First-principles data

| crystal | system | theory | remark | result |
|---|---|---|---|---|
| amorphous Al₂O₃ with 7.2 OH/nm² | MoO2Cl2 adsorbed on a full inhibitor layer of ethanol (bound by EtOH + OH* → C2H5O* + H2O; 5.4 per nm²), less one molecule per cell,, 1.11 nm² cell | transition-state theory on rev-vdW-DF2//r²SCAN+rVV10 | not checked against measurements; one patch of a glass that a learned potential made; the slab has a lower form; with estimated vibrations | Arrhenius E_des for intact molecular desorption at 400 °C 0.81 eV; log10 of the molecular desorption rate constant in s⁻¹ at 250 °C 10.5; log10 of the molecular desorption rate constant in s⁻¹ at 400 °C 12.3 |
| amorphous SiO₂ with 4.1 OH/nm² | SnCl4 adsorbed, 1.45 nm² cell | transition-state theory on r²SCAN+rVV10 | not checked against measurements; one patch of a glass that a learned potential made; the slab has a lower form | Arrhenius E_des for intact molecular desorption at 250 °C 0.59 eV; log10(A_des / s⁻¹) for molecular desorption at 250 °C 16.2; log10 of the molecular desorption rate constant in s⁻¹ at 150 °C 9.2; log10 of the molecular desorption rate constant in s⁻¹ at 250 °C 10.5; log10 of the molecular desorption rate constant in s⁻¹ at 350 °C 11.4; log10 of the molecular desorption rate constant in s⁻¹ at 450 °C 12.1 |
| amorphous Si₃N₄ surface with 4.3 NH₂ nm⁻² and 4.3 NH nm⁻² | Hf(NO3)4 adsorbed on a full inhibitor layer of acetic acid (bound by AcOH + NH2* → C2H3O2* + NH3; 4.3 per nm²), 1.16 nm² cell | transition-state theory on r²SCAN+rVV10 | not checked against measurements; one patch of a glass that a learned potential made; the slab has a lower form; with estimated vibrations | Arrhenius E_des for intact molecular desorption at 250 °C 1.27 eV; log10(A_des / s⁻¹) for molecular desorption at 250 °C 20.5; log10 of the molecular desorption rate constant in s⁻¹ at 150 °C 5.4; log10 of the molecular desorption rate constant in s⁻¹ at 250 °C 8.3; log10 of the molecular desorption rate constant in s⁻¹ at 350 °C 10.3 |
| clean W(110) | WCl5 adsorbed on a full inhibitor layer of acetylacetone (enol) (bound by Hacac → C5H7O2* + ½ H2; 2.7 per nm²), 1.48 nm² cell | transition-state theory on optB88-vdW//r²SCAN+rVV10 | not checked against measurements; the adsorbed precursor is ionized, so this holds only at about one per cell; with estimated vibrations | Arrhenius E_des for intact molecular desorption at 400 °C 0.94 eV; log10 of the molecular desorption rate constant in s⁻¹ at 250 °C 7.8; log10 of the molecular desorption rate constant in s⁻¹ at 400 °C 9.9; log10 of the molecular desorption rate constant in s⁻¹ at 550 °C 11.2 |
| clean Ru(0001) | HfCl4 adsorbed on a full inhibitor layer of trichloro(propyl)silane (bound by Si(nPr)Cl3 → SiC3H7Cl* + 2 Cl*; 1.3 per nm²), less one molecule per cell,, 1.57 nm² cell | transition-state theory on rev-vdW-DF2//r²SCAN+rVV10 | not checked against measurements; with estimated vibrations | Arrhenius E_des for intact molecular desorption at 250 °C 2.44 eV; log10 of the molecular desorption rate constant in s⁻¹ at 150 °C -11.5; log10 of the molecular desorption rate constant in s⁻¹ at 250 °C -5.9; log10 of the molecular desorption rate constant in s⁻¹ at 350 °C -2.2 |